Computed values

We ran DFT (r2SCAN) on F on O's site in amorphous InGaZnO4 of low density (5.53 g/cm³) (at an O site originally bonded to Zn at 1.82 Å, Ga at 1.90 Å, In at 2.21 Å, In at 2.49 Å, Fermi level at the conduction band minimum, against ½F2 and ½O2) (remark: a learned potential made the glass; not checked against measurements; one site in one model) and found that its defect formation energy E^f[X^q] for q = +1 is -0.23 eV. When AlMe2Cl adsorbed on bare GaAs(110) (coverage 0.74 per nm², intact) is calculated with r2SCAN+rVV10, the surface preparation energy (distortion to the adsorption geometry) is 0.32 eV, the adsorbate contribution to the deformation energy is 0.72 eV, the interaction energy (E_int) of the distorted fragments, adsorbate and surface is -2.64 eV and the ΔE_c,nl on adsorption (nonlocal dispersion term) is -0.36 eV. We ran scalar-relativistic ωB97M-V on a single gas-phase pair of neutral In and Sb atoms (lowest-lying state found, central collision (b = 0), energy in the centre-of-mass frame) (remark: not checked against measurements) and found that its internuclear separation at closest approach for E = 1000 eV is 0.729 angstrom and its internuclear separation at closest approach for E = 3000 eV is 0.526 angstrom. We ran ωB97M-V//ωB97X-D3(BJ) on F⁻ production by DEA to gas-phase InHF with InH as the neutral fragment (remark: not checked against measurements) and found that its 0 K thermochemical limit for the reaction is 0.25 eV. We ran DFT (r2SCAN) on an O atom (bonded to 3 In; 2.99 Å from the defect) at an O vacancy (charge 0; the missing O was bonded to 3 In and 1 Zn; nearest metals In at 1.9 Å, In at 2.0 Å, In at 2.4 Å, Zn at 2.7 Å and Ga at 3.6 Å) in a-InGaZnO (In:Ga:Zn = 4:1:1) (remark: such values missed their lab check; a learned potential made the glass; it may ionize in a larger cell) and found that its ¹⁷O QCC (C_Q) is 4.20 MHz and its quadrupolar asymmetry is 0.28. We ran RPBE//rev-vdW-DF2 on HCOOH* → HCOO* + H* on Ru(0001) precovered with 9.8 CO/nm² (A = 1.02 nm²) (remark: any barrier to entering the layer is left out) and found that its transition-state energy relative to the gas-phase reactant is 0.96 eV. We ran r2SCAN+rVV10 on initially bare (110)-oriented InP after a surface uptake of 6.1 × 10¹⁴ HCl/cm² (cell area 1.47 nm²) (remark: a rebuilt layer, which a real surface needn't reach; this method missed its lab check on level shifts) and found that its highest occupied energy level in the top half of the slab with respect to vacuum is -6.52 eV and its E_LUMO − E_vac for the upper half of the slab is -4.72 eV. When one HCl molecule in PSG with a 1:8 P:Si atomic ratio (modeled as Si₃₂P₄O₇₄) (most stable site in a single supercell, center 3.06 Å from the nearest unperturbed host atom, shortest guest–host distance d(H–O) = 1.86 Å, static) is calculated with r2SCAN+rVV10 (remark: the glass is a bond-switching model; for the intact gas, which may also react with the glass), the highest harmonic normal-mode frequency of the gas species with the glass network fixed is 2690 cm⁻¹, the 2nd highest harmonic frequency from the guest-only partial Hessian is 460 cm⁻¹, the 3rd highest harmonic frequency of the guest (host atoms fixed) is 350 cm⁻¹, the ω_harm of the guest (4th highest mode, fixed host) is 120 cm⁻¹, the ω_harm of the guest (5th highest mode, fixed host) is 80 cm⁻¹ and the ω_harm of the guest (6th highest mode, fixed host) is 50 cm⁻¹.